mBJ run on Au2Cu2TiS4 [I-42m], on the lattice of Ag2Cu2TiS4 finished: theoretical band gap = 1.5 eV
DD-r2SCANH run on tetragonal AgYTe₂ [P-42₁m, #113] finished: theoretical band gap = 1.6 eV
HSE06 run on tetragonal Cu₂SmGe₂ [I4/mmm, #139] (remark: not the ground state) finished: theoretical band gap = 0.0 eV
r2SCAN+D3(BJ) run on trigonal ordered WS₀.₇₅Se₁.₂₅ [P3m1, #156], +2.4% biaxial (0001) strain at constant perpendicular cell length finished: theoretical band gap = 0.2 eV